* ordered ZnS0.5Te0.5 in P-4m2, #115, biaxial ε∥ = +1.5%, (001) plane: PBEsol speed of sound (shear waves, polycrystal) 2.320 km s⁻¹, θD from the mean sound velocity 268.8 K